DFT results

| compound | system | theory | remark | result |
|---|---|---|---|---|
| clean W(110) | reaction C6H18NSi2* → CH2* + C5H16NSi2* at a full inhibitor layer of hexamethyldisilazane (bound by SiMe3(NHSiMe3) → Si2C6H18N* + ½ H2; 2.0 per nm²), simulation cell cross-section 1.48 nm² | transition-state theory on optB88-vdW//r²SCAN+rVV10 | r2SCAN+rVV10 missed its lab check on layers' densities and losses; some of the layer's molecules broke further as it was packed; with estimated vibrations | activation energy of the forward reaction from the local Arrhenius slope at 250 °C 0.24 eV; log10 of the forward rate constant in s⁻¹ at 250 °C 10.4; log10 of the gross forward rate per site in s⁻¹ at 250 °C, not corrected for the reverse reaction 10.4 |
| NH2/H-terminated Si(100)-(2×1) (one of each per dimer, all NH2 on the same side of the dimer row) | reaction Si-H* + Ru(tmm)(CO)3 → Si-Ru(CO)3(tmm·H)* (Ru(tmm)(CO)3 = tricarbonyl(trimethylenemethane)ruthenium) at a full inhibitor layer of butanethiol (bound by BuSH + NH2* → C4H9S* + NH3; 3.4 per nm²), less one molecule per cell,, simulation cell cross-section 1.18 nm² | optB88-vdW//r²SCAN+rVV10 | not checked against measurements | reaction energy from the separated reactants to the adsorbed products -0.29 eV |
| CH3-terminated a-SiO2 (a proxy for SiOCH, with Si-CH3 and OH coverages of 2.8 and 1.4 nm⁻², respectively) holding the species formed in O-H* + WCl5 → O-WCl4* + HCl | reaction WCl4* + H2 → WHCl3* + HCl, surface cell area 1.45 nm², p = 10 Pa | transition-state theory on r²SCAN+rVV10 | not checked against measurements; one patch of a glass that a learned potential made; the reference surface relaxed to a lower form; the slab may have a lower form | log10 k_des (k_des in s⁻¹) for the gaseous product at 250 °C 12.0; log10 γ (γ = reaction probability per collision) at 250 °C -11.9 |
| amorphous HfO2 surface with an OH density of 6.7 nm⁻² | reaction O-H* + Si3H8 → O-SiH(SiH3)2* + H2, surface cell area 1.19 nm², p = 10 Pa | transition-state theory on ωB97M-V//r²SCAN+rVV10 | r2SCAN+rVV10 missed its lab check on sticking probabilities; one patch of a glass that a learned potential made | log10 of the net rate per site in s⁻¹ at 150 °C, ignoring competing reactions -4.8; log10 of the net rate per site in s⁻¹ at 250 °C, ignoring competing reactions -4.2; log10 of the net rate per site in s⁻¹ at 350 °C, ignoring competing reactions -3.8; log10 of the net rate per site in s⁻¹ at 450 °C, ignoring competing reactions -3.5 |
| clean Mo(110) | reaction InCp → C5H4In* + H* (by C-H scission; InCp = (cyclopentadienyl)indium) at a full inhibitor layer of butanethiol (bound by BuSH → C4H9S* + ½ H2; 5.9 per nm²), less one molecule per cell,, simulation cell cross-section 1.54 nm² | optB88-vdW//r²SCAN+rVV10 | not checked against measurements | reaction energy from the separated reactants to the adsorbed products -0.85 eV |
| a-Si3N4 slab terminated by NH2 (4.3 nm⁻²) and NH (4.3 nm⁻²) | reaction [C9H21NO3Si]H* + HfCl4 → [C9H21NO3Si]HfCl3* + HCl at a full inhibitor layer of (3-aminopropyl)triethoxysilane (bound by APTES → SiC9H22NO3* + H*; 1.7 per nm²), simulation cell cross-section 1.16 nm² | r²SCAN+rVV10 | not checked against measurements; from a constrained structure, not a true saddle; its edge-sharing tetrahedra may be unusually reactive; one patch of a glass that a learned potential made; the products lie above the transition state; the reference layer relaxed to a lower form; the slab has a lower form | ETS relative to the separated reactants -0.14 eV |
| bare Ru(0001) | reaction Ru(acac)3 → C15H20O6Ru* + H* (by C-H scission; Ru(acac)3 = tris(acetylacetonato)ruthenium), 1.57 nm² cell, gas at 10 Pa | transition-state theory on optB88-vdW//r²SCAN+rVV10 | r2SCAN+rVV10 missed its lab check on sticking probabilities | lg(k_rev/s⁻¹), T = 250 °C 5.6; log10 γ (γ = reaction probability per collision) at 250 °C 0.0 |
| (0001) facet of hexagonal La2O3 bearing 10.0 hydroxyl (OH) groups per square nanometer | reaction [C4H9S]* + MoO2Cl2 → Cl* + [C4H9S]MoO2Cl at a full inhibitor layer of butanethiol (bound by BuSH + OH* → C4H9S* + H2O; 5.8 per nm²), simulation cell cross-section 1.20 nm² | HSE06-D3(BJ)//r²SCAN+rVV10 | not checked against measurements; in the adsorbed product the ligand only bridges to the surface; other bonds change too; the slab has a lower form; the surface has many forms, and lower ones may exist | reaction energy from the separated reactants to the adsorbed products 0.35 eV |
| clean Cu(111) | reaction Ru(EtCp)(NC4H4) → C11H12NRu* + H* (by C-H scission; Ru(EtCp)(NC4H4) = (ethylcyclopentadienyl)(pyrrolyl)ruthenium) at a full inhibitor layer of aniline (bound by aniline → C6H6N* + ½ H2; 5.4 per nm²), less one molecule per cell,, simulation cell cross-section 1.48 nm² | rev-vdW-DF2//r²SCAN+rVV10 | not checked against measurements; the top may be a constrained point on the way into the layer | ETS relative to the separated reactants 2.02 eV; barrier height measured from the adsorbed state 2.55 eV; TS energy on the inhibited surface relative to that on the uninhibited surface, each at its best site 1.49 eV |
| amorphous MoO3 with 4.1 OH per nm² (a model of molybdenum's native oxide) | reaction [C5H4N]H* + Ru(EtCp)2 → [C5H4N]Ru(EtCp)* + EtCpH (Ru(EtCp)2 = bis(ethylcyclopentadienyl)ruthenium) at a full inhibitor layer of pyridine (bound by pyridine → C5H4N* + H*; 2.0 per nm²), 1.46 nm² cell | optB88-vdW//r²SCAN+rVV10 | not checked against measurements; a structure isn't fully relaxed; from a constrained structure, not a true saddle; its electronic state is in doubt; one patch of a glass that a learned potential made | ETS relative to the separated reactants 1.80 eV; barrier height measured from the adsorbed state 3.14 eV |
| Si0.5Ge0.5(100) surface with each dimer's Si bearing OH and its Ge bearing H, on alternate sides of the dimer row | inhibitor layer of butanethiol (bound by BuSH → C4H9S* + H*, opening a bond of the surface), simulation cell cross-section 1.22 nm² | rev-vdW-DF2//r²SCAN+rVV10 | r2SCAN+rVV10 missed its lab check on layers' densities and losses; this layer may not form | mean reaction energy of the molecules added between 0 and 0.8 per nm² -0.81 eV |
| wurtzite CoO(0001) with 5.7 bridging OH per nm² (a model of cobalt's native oxide) | reaction O-H* + MoO2Cl2 → O-MoO2Cl* + HCl at a full inhibitor layer of butanethiol (bound by BuSH + OH* → C4H9S* + H2O; 5.7 per nm²), less one molecule per cell,, 1.40 nm² cell | HSE06-D3(BJ)//r²SCAN+rVV10 | not checked against measurements | ΔE, separated reactants → separated products -0.45 eV |
| amorphous Al2O3 surface with an OH density of 7.2 nm⁻² | reaction Mo(CO)6 → Mo(CO)5* + CO at a full inhibitor layer of octylphosphonic acid (bound by OctPO3H2 → OctPO3H2*; 4.5 per nm²), less one molecule per cell,, simulation cell cross-section 1.11 nm² | r²SCAN+rVV10 | an unconfirmed saddle; one patch of a glass that a learned potential made; the reference layer relaxed to a lower form; the slab has a lower form | Mo–O distance between the reacting atoms in the transition state 3.59 Å; Mo–C distance between the reacting atoms in the transition state 2.89 Å |
| amorphous WO3 with 4.1 OH per nm² (a model of tungsten's native oxide), carrying the product of O-H* + Ru(dmbd)(CO)3 → O-Ru(CO)3(dmbd·H)* | reaction Ru(CO)3(dmbd·H)* + H2 → RuH(CO)3* + dmbd·H2, simulation cell cross-section 1.46 nm² | r²SCAN+rVV10 | one patch of a glass that a learned potential made | Bader charge of the reacting Ru atom at the transition state 1.07 e; Bader charge of the reacting C atom at the transition state -0.21 e |
| bare TiN(100) slab | reaction Ru(acac)2(CO)2 → C12H13O6Ru* + H* (by C-H scission, with the H going to the surface's N; Ru(acac)2(CO)2 = bis(acetylacetonato)dicarbonylruthenium) at a full inhibitor layer of bis(dimethylamino)dimethylsilane (bound by SiMe2(NMe2)2 → SiC4H12N* + C2H6N*; 1.1 per nm²), less one molecule per cell,, surface cell area 1.78 nm², p = 10 Pa | transition-state theory on rev-vdW-DF2//r²SCAN+rVV10 | not checked against measurements; with estimated vibrations | Arrhenius activation energy of the surface reaction starting from the adsorbed state at 250 °C 1.12 eV; log10(k/s⁻¹) from the adsorbed state at 250 °C 2.3; lg(k_rev/s⁻¹), T = 250 °C 12.5; log10 of the gross forward rate per site in s⁻¹ at 250 °C, not corrected for the reverse reaction 2.3 |
| hydroxylated wurtzite ZnO(0001) (5.6 bridging OH/nm²) | reaction O-H* + Hf(NMe2)4 → O-Hf(NMe2)3* + HNMe2 (Hf(NMe2)4 = tetrakis(dimethylamido)hafnium) at a full inhibitor layer of aniline (bound by aniline + OH* → C6H6N* + H2O; 4.9 per nm²), less one molecule per cell,, surface cell area 1.44 nm², p = 10 Pa | transition-state theory on rev-vdW-DF2//r²SCAN+rVV10 | not checked against measurements; from a constrained structure, not a true saddle; its electronic state is in doubt; the polar slab has an unscreened field; with estimated vibrations | log10(k/s⁻¹) from the adsorbed state at 250 °C -30.1 |